## one Mo atom on free-standing monolayer 1H-TaS2 with two S vacancies, one in each face and as close as they can be
RPBE on rev-vdW-DF2 geometries results
remark: not checked against measurements
barrier to pass through the sheet from where it lands: 2.51 eV

## monoclinic HfO2(010) between Mo(110) electrodes with 5.6 more O per nm², O atom (bonded to 3 Hf at 2.03 to 2.15 Å; 3.9 Å into the monoclinic HfO2(010) from the electrode's outer plane) in a stack
r²SCAN ΔSCF results
remark: atoms' shifts narrowly missed their lab check; one small model of the interface; the oxide's binding energies are probably too high
core-level O 1s binding energy (from the Fermi level, calibrated to one measured line): 530.68 eV

## hydrogen-free silicon oxycarbide glass with 9 atomic percent carbon (simulated as Si$_{42}$C$_{10}$O$_{64}$), one HF molecule
r²SCAN+rVV10 results
remark: not checked against measurements; the glass is a bond-switching model; for the intact gas, which may also react with the glass; in some cells a lower path may be missing, or one of the path's saddles is unconfirmed, so the barrier may be too low
barrier to permeation (highest point of the easiest path through the glass, relative to the free gas, median over 5 cells): -0.21 eV
barrier to permeation with zero-point energy (highest point of the easiest path through the glass, relative to the free gas, median over 5 cells): -0.14 eV
barrier to diffusion (highest point of the easiest path through the glass, relative to the lowest site, median over 5 cells): 0.38 eV
barrier to diffusion with zero-point energy (highest point of the easiest path through the glass, relative to the lowest site, median over 5 cells): 0.38 eV

## reaction CH2NH2* → CH2* + NH2* on Mo/Si-terminated tetragonal MoSi2(110)
RPBE//rev-vdW-DF2 results
activation barrier from the adsorbed reactant: 1.21 eV

## ordered Hf$_{0.5}$Zr$_{0.5}$O$_2$ [Pc, No. 7], carbon replacing oxygen, polar orthorhombic phase, Hf and Zr in alternate (001) planes, charge +1, spin 1/2, on the O site with 2 Hf and 2 Zr at a mean 2.19 Å, about C1 symmetry, nucleus: O with 2 Hf at 2.13 to 2.23 Å and 2 Zr at 2.15 to 2.24 Å, 2.79 Å from the atom with the most spin
DD-PBE0 on HSE06 geometries results
remark: this charge is never the stable one
isotropic ¹⁷O hyperfine coupling a: -7.91 MHz
axial ¹⁷O hyperfine coupling b (A∥ = a + 2b): -2.91 MHz
quadrupole coupling eQVzz/h of ¹⁷O: -1.14 MHz
net spin on the atom (in its Voronoi cell): 0.019 electrons

## bare (100) face of TiN, reaction [C5H4N]* + Ru(PhEt)(Et-chd) → [C5H4N]Ru(PhEt)* + Et-chd (Ru(PhEt)(Et-chd) = (1-ethyl-1,4-cyclohexadiene)(ethylbenzene)ruthenium) at a full inhibitor layer of pyridine (bound by pyridine → C5H4N* + ½ H2; 4.5 per nm²), less one molecule per cell,, supercell area of 1.78 nm²
r²SCAN+rVV10 results
remark: not checked against measurements; from a constrained structure, not a true saddle
transition-state energy (relative to the separated reactants): 4.64 eV

## initially bare Ru(0001), after adsorbing 1.3 N per nm², reaction N(g) → N(surface), 0.76 nm² cell
RPBE//r²SCAN+rVV10 results
remark: r2SCAN+rVV10 missed its lab check
mean reaction energy (from zero up to this coverage): -5.84 eV

## cleavage of the Si–N bond of the silicon nitride cluster model SiF$_3$-N(SiH$_3$)$_2$ by H$_3$PO$_4$ in aqueous solution, plus 3 explicit H2O, etchant conc. 1 M, proceeding associatively
DLPNO-CCSD(T)/CBS//B3LYP-D4 plus ωB97M-V/SMD solvation results
remark: this method missed its lab check; the change with temperature is unreliable; ωB97M-V's Si-N barriers are far below those from measured etch rates
log10 of the Eyring rate per bond in s⁻¹ (80 °C, 1 mol/L of etchant): 2.1
log10 of the Eyring rate per bond in s⁻¹ (160 °C, 1 mol/L of etchant): 2.0